Calculated properties

CaAl2Si2O8 (P21, #4)
functional: DFT-HSE06
computed least direct gap: 6.63 eV

SrCaTi2O6 (Pmc21)
functional: DFT-r2SCAN
volume: 11.6 Å³/atom

Ra2Rh5B4 (Fmmm, #69)
functional: DFT-r2SCAN
volume: 15.6 Å³/atom

ZrCl (P-3m1, #164)
functional: r²SCAN+rVV10
share of sunlight that a flat surface absorbs: 59 %
plasmonic quality −ε1/ε2 at 633 nm: 0.00
reflectance at 633 nm: 44 %
transmittance of daylight through a film 10 nm thick: 34 %
contrast of the reflectance between polarisations at 633 nm: 12 points
mean ε2 of the transitions between bands from 800 to 2500 nm: 11.0

Sc2SnI2 (R-3m, #166)
functional: r²SCAN+rVV10
energy of formation: -1.11 eV/atom

Pr2PbN (P63/mmc)
functional: PBEsol, fully quasi-harmonic
mean linear thermal expansion at 300 K in the full quasi-harmonic approximation by PBEsol: 10.5 10⁻⁶/K

rock-salt YSe (Fm-3m, #225)
functional: DFT-PBEsol
coherence length without defects: 171 nm
product of λ and the phonons' mean square energy: 133 meV²
spread of the superconducting gap over the Fermi surface: 69 %
London penetration depth without defects: 40 nm
logarithmic mean energy of the phonons that couple: 11.2 meV

TiGeTe6 (C2/m, #12)
functional: r²SCAN+D4
holes' least distance to the next band, among the states near their edge: 0.17 eV
hole mass in the lightest direction: 0.19 mₑ
hole mass in the heaviest direction: 5.32 mₑ
holes' distance to the next band at their edge: 0.37 eV
complexity factor of the electrons: 3.0